Computed values

| formula | symmetry | system | theory | remark | result |
|---|---|---|---|---|---|
| wurtzite AlN | - | Ti-on-Al substitution, global-minimum configuration found for each charge state | DD-r2SCAN | not checked against measurements | transition level above valence band (0/-1) 5.40 eV; pressure coefficient of the transition level's height above the valence band (0/-1) 18 meV/GPa; pressure coefficient of the transition level's depth below the conduction band (0/-1) 26 meV/GPa |
| NH_Se defect in free-standing single-layer 2H-MoSe2 | - | - | rev-vdW-DF2 | - | most stable charge with Fermi level in mid gap 0.00 e |
| 5-layer stack of WSe2 in AbA BcB CaC AcA CbC stacking | - | sites labeled bottom to top, uppercase for anions and lowercase for cations | r2SCAN+rVV10 | not checked against measurements | mean electrostatic potential at layer 2's atoms minus layer 1's (from the bottom) -40.1 mV; electron transfer upward from layer 1 to layer 2 1.34 ×10¹² cm⁻²; mean electrostatic potential at layer 3's atoms minus layer 2's (from the bottom) -48.0 mV; electron transfer upward from layer 2 to layer 3 1.44 ×10¹² cm⁻²; mean electrostatic potential at layer 4's atoms minus layer 3's (from the bottom) -1.4 mV; electron transfer upward from layer 3 to layer 4 -0.03 ×10¹² cm⁻² |
| heavily tin-doped 4H-SiC (P6_3mc) with 1.56% carbon-site substitution (7.6×10²⁰ cm⁻³) | - | charge-neutral periodic doping, hexagonal site bonded to 4 silicon atoms, cell fixed to the undoped r2SCAN lattice, dopant site symmetry 3m, no spin-orbit interaction | LAK on r2SCAN geometries | not checked against measurements; another form is close in energy, and other methods may prefer it | number of free carriers per dopant in the host's bands 0.00 |
| NH adlayer on the Si-terminated PtSi(011) surface (axes b < a < c) | - | 1.58 nm² of surface per periodic cell | optB88-vdW//rev-vdW-DF2 | not checked against measurements; the surface itself rearranges | mean formation energy per adsorbate (0.6 per nm², against NH3(g) and H2(g)) 0.13 eV; mean formation energy per adsorbate (7.6 per nm², against NH3(g) and H2(g)) 0.11 eV |
| F atom transfer from adsorbed CCCC(CF)O to the Al-terminated θ-CuAl2(001) surface, leaving CCCC(C)O* | - | - | harmonic transition-state theory on r2SCAN+rVV10//rev-vdW-DF2 | the same calculation in rev-vdW-DF2 missed its lab check on barriers; the surface itself rearranges | log10 of the forward rate constant in s⁻¹ (200 °C) 12.7; log10 of the forward rate constant in s⁻¹ (300 °C) 12.8; log10 of the forward rate constant in s⁻¹ (400 °C) 12.9; log10 of the backward rate constant in s⁻¹ (300 °C, per site at unit coverages) -5.4 |
| gas-phase ion-pair formation e⁻ + Fe(CO)3(CNMe) → Fe(CO)3⁺ + CNMe⁻ (as loosely held pieces) + e⁻ | - | CNMe: methyl isocyanide | B2GP-PLYP-D3(BJ)//ωB97X-D3(BJ) | not checked against measurements; a ground state's spin is unsure; spin-contaminated | thermochemical threshold energy at 0 K 8.94 eV |
| bulk LiF | Fm-3m | etch reaction LiF(s) + CO(g) → LiF(CO)(g) | r2SCAN+rVV10 | - | overall reaction energy per atom removed 2.62 eV |
| alpha-Co | - | Ta–vacancy pair, most stable configuration on the diffusion path | RPBE | a rival form or path lies close; this method missed its lab check | relaxation volume 2.2 Å³ |
| bulk copper | Fm-3m | etch reaction Cu(s) + HCl(g) + CNCH3(g) → CuCl(CNCH3)(g) + 0.5 H2(g) | rev-vdW-DF2//r2SCAN+rVV10 | only r2SCAN+rVV10 has a lab check's verdict | overall reaction energy per atom removed -0.45 eV |
| dissociation of adsorbed CHOH into adsorbed COH and H on Pt(111) | - | - | r2SCAN+rVV10//rev-vdW-DF2 | the same calculation in rev-vdW-DF2 missed its lab check | activation barrier from the adsorbed reactant 0.40 eV |
| reaction RhCp(CO)2* → Rh(CO)2* + (Cp)* on Rh(111) precovered with 1.3 (Cp) per nm² | - | 1.57 nm² of surface per periodic cell | harmonic transition-state theory on optB88-vdW//rev-vdW-DF2 | the same calculation in rev-vdW-DF2 missed its lab check on clean surfaces' barriers; it may split as it lands; DFT didn't follow the whole path; may be too fast, as any rise to the separated fragments isn't counted | log10 of the forward rate constant in s⁻¹ (200 °C) 7.6; log10 of the forward rate constant in s⁻¹ (300 °C) 8.5; log10 of the forward rate constant in s⁻¹ (400 °C) 9.1 |
| SiOCH, modeled as methylated amorphous SiO2 with 2.8 Si-CH3 and 1.4 OH per nm² | - | bis(2,4-dimethylpentadienyl)ruthenium adsorbed on a full inhibitor layer of acetic acid (bound by AcOH + OH* → C2H3O2* + H2O; 0.7 per nm²), cell footprint 1.45 nm² | transition-state theory on HSE06-D3(BJ)//r2SCAN+rVV10 | not checked against measurements; one patch of a glass that a learned potential made; the slab may have a lower form; with estimated vibrations | log10 of the rate constant of molecular desorption in s⁻¹ (150 °C) 11.6 |
| hexagonal GaN | - | Au-on-Ga substitution, μ_tot(q = +1) = 3 μB, μ_tot(q = 0) = 2 μB | r2SCAN | this method missed its lab check | transition level above valence band (+1/0) 0.46 eV; transition level below conduction band (+1/0) 1.91 eV |
| CH3N(CH2)CHCHN(CH2)CH2* → CH3N(CH)CHCHN(CH2)CH2* + H* step on the Ni-terminated δ-Ni2Si(100) slab (axes b < a < c) | - | - | optB88-vdW//rev-vdW-DF2 | the same calculation in rev-vdW-DF2 missed its lab check | activation barrier from the adsorbed reactant 0.97 eV |
| surface reaction CCH2CHC(ads) + O(ads) → CCHCHC(ads) + OH(ads) on Ru(0001) | - | - | harmonic transition-state theory on r2SCAN+rVV10//rev-vdW-DF2 | the same calculation in rev-vdW-DF2 missed its lab check on barriers | log10 of the forward rate constant in s⁻¹ (200 °C, per site at unit coverages) -3.8; log10 of the forward rate constant in s⁻¹ (300 °C, per site at unit coverages) -0.8; log10 of the forward rate constant in s⁻¹ (400 °C, per site at unit coverages) 1.3; log10 of the backward rate constant in s⁻¹ (300 °C, per site at unit coverages) 1.4 |
| alpha-Al2O3 | - | N-on-O substitution next to a C-on-O substitution, charge +2, spin 1/2, about C1 symmetry, nucleus: Al with 5 O at 1.82 to 2.01 Å and 1 N at 2.25 Å, 3.17 Å from the atom with the most spin | HSE06 | - | quadrupole coupling eQVzz/h of ²⁷Al 4.40 MHz; field-gradient asymmetry η 0.27; net spin on the atom (in its Voronoi cell) 0.015 electrons; net s spin on the atom (in its PAW sphere) 0.002 electrons; net p spin on the atom (in its PAW sphere) 0.005 electrons; net d spin on the atom (in its PAW sphere) 0.003 electrons |
| a-InGaZnO (In:Ga:Zn = 1:1:4) | - | O atom (bonded to 1 Ga and 2 Zn; 3.49 Å from the defect) at interstitial H (charge +1; as a hydroxyl; nearest metals Zn at 2.3 Å, Zn at 2.4 Å, Zn at 2.5 Å, Zn at 2.6 Å and In at 2.7 Å) | r2SCAN | such values missed their lab check; a learned potential made the glass | quadrupole coupling C_Q of ¹⁷O 5.24 MHz; field-gradient asymmetry η 0.55 |
| the reaction AlH3(N(CH3)3)* → AlH2(N(CH3)3)* + H* on Al/Ni-terminated NiAl(110) precovered with 6.4 Cl per nm² | - | 0.94 nm² cell | RPBE//rev-vdW-DF2 | the layer rearranges into a higher form than its reference, and a lower one may exist; the search may have missed a lower arrangement of the layer | activation barrier from the adsorbed reactant 0.31 eV; energy of the transition state relative to the gas-phase reactant -1.15 eV; energy of the transition state less that on the clean surface, both relative to the gas -0.20 eV |
| a-InGaZnO (In:Ga:Zn = 2:1:1) | - | In atom (bonded to 4 O; to 6 O without the defect; 3.24 Å from the defect) at interstitial H (charge -1; as a hydroxyl; nearest metals Ga at 2.5 Å, Ga at 2.6 Å, In at 2.7 Å, In at 2.7 Å and In at 2.8 Å) | HSE06 on r2SCAN geometries | such values missed their lab check, which had only other elements; a learned potential made the glass; metals trap two of the electrons, and in HSE06 such forms are almost never as stable as charge +1; includes a lasting rearrangement of the glass; the sign means little, as η is near 1 | quadrupole coupling C_Q of ¹¹⁵In -108 MHz |
| vapor-phase H2O addition to CrO2Cl2 producing CrO(OH)2Cl2 | - | - | PW6B95-D3(BJ)//ωB97X-D3(BJ) | not checked against measurements | activation enthalpy at 298 K (from separated reactants, singlet path) 131.7 kJ/mol |
| gas-phase dissociative ionization e⁻ + Pt(CO)2(SMe2) → Pt(CO)(SMe2)⁺ + CO + 2 e⁻ | - | - | B2GP-PLYP-D3(BJ)//ωB97X-D3(BJ) | not checked against measurements | thermochemical threshold energy at 0 K 8.86 eV |
| Mo-Mo contact between bcc (110) faces with interfacial S at 12.5 at/nm² | - | bottom-to-top order, close-packed directions parallel | RPBE | the same calculation in r2SCAN missed its lab check; an idealized interface; a small or negative work is unsure | work of separation (at the weakest cut) 0.11 J/m² |
| gas-phase dissociative electron attachment e⁻ + SiF(OMe)2 → SiF(OMe) + OCH3⁻ | - | - | r2SCAN-D4//ωB97X-D3(BJ) | not checked against measurements | thermochemical threshold energy at 0 K 1.50 eV |